Computed values

HSE06 gives trigonal potassium aluminum molybdate in P-3m1 a theoretical Eg (direct) of 5.42 eV and a theoretical Eg (with SOC) of 5.41 eV. r2SCAN predicts that CaFe2O4-type BaGd2O4 has a single-crystal elastic constant C44 of 57.6 GPa, a single-crystal elastic constant C55 of 54.8 GPa and a single-crystal elastic constant C66 of 51.5 GPa. r2SCAN predicts that rhombohedral LaSc2Au4Zn in R-3m has a per-atom electron population of the occupied Au(5d) states of 9.6, a DOS-weighted average of E − EF over occupied Au 5d states of -5.12 eV, a per-atom electron population of the occupied Zn(3d) states of 10 and a DOS-weighted average of E − EF over occupied Zn 3d states of -7.54 eV. r2SCAN+rVV10 gives rhombohedral chromium(III) telluride in R-3 an unsigned on-site spin magnetic moment (Te, w/ SOC) of 0.19 Bohr magnetons and a net spin magnetic moment including spin–orbit interaction of 6.12 μB per formula unit. r2SCAN predicts that orthorhombic TmAlSi in Cmcm has a lightness in the CIE L*a*b* color space of 78, a CIELAB red-green coordinate a* of 2, a CIELAB b* (+ yellow, − blue) of -1 and a C* value in CIELAB color space of 2. r2SCAN predicts that monoclinic BaSr4Ca8 in C2/m has a mean Bader charge on barium atoms of 0.57 e, a mean Bader charge on strontium atoms of 0.79 e and a mean Bader charge on calcium atoms of -0.46 e. r2SCAN+rVV10 gives Rb2PuI4Cl2 in P-1 a separation of the two highest valence bands in the VBM spin channel of 0.05 eV. r2SCAN predicts that Ti5MoBi2 in I4/mmm has a bulk modulus of 125 GPa. r2SCAN predicts that rhombohedral RbAtF2 in R-3m has a crystallographic density Dx of 4.65 g/cc. r2SCAN gives rhombohedral Ba4HfIr3O12 in R-3m a Js of 0.034 T and a Fermi-level spin polarization of -37 %. r2SCAN predicts that rhombohedral Sc8As3PSe3 in R-3m has a Vzz at the Se nucleus of 0.82 ×10²¹ V/m² and an EFG asymmetry parameter η at the Se site of 0.78. r2SCAN predicts that tetragonal La2Ir3CuGa4 in P-4m2 has a per-atom electron population of the occupied Cu(3d) states of 9.7, a DOS-weighted average of E − EF over occupied Cu 3d states of -3.34 eV, a per-atom electron population of the occupied Ga(4s) states of 1.2, a DOS-weighted average of E − EF over occupied Ga 4s states of -6.98 eV, a per-atom electron population of the occupied Ga(4p) states of 2.1 and a DOS-weighted average of E − EF over occupied Ga 4p states of -3.26 eV. r2SCAN predicts that orthorhombic Sc2ZrNiIr2Al3 in Amm2 has an ε2 at 3 eV excluding the intraband (Drude) term of 15 and an ε2 at 5 eV excluding the intraband (Drude) term of 8.5. r2SCAN+U predicts that monoclinic Ca2MnNbO6 in P21/m has a per-atom electron population of the occupied Mn(3d) states of 4.9, a VBM-referenced center of mass of the occupied Mn 3d partial DOS of -3.63 eV, a per-atom electron population of the occupied Nb(4d) states of 2.6, a VBM-referenced center of mass of the occupied Nb 4d partial DOS of -4.77 eV, a per-atom electron population of the occupied O(2p) states of 5.1 and a VBM-referenced center of mass of the occupied O 2p partial DOS of -3.10 eV. r2SCAN+rVV10 gives monoclinic KBSe4 in C2/c an average volume per atom of 27.4 Å3/atom. r2SCAN gives Ge5TeSe4 in C2/m a VBM-referenced center of mass of the occupied Te 5p partial DOS of -3.61 eV, a per-atom electron population of the occupied Se(4p) states of 4.3 and a VBM-referenced center of mass of the occupied Se 4p partial DOS of -3.76 eV.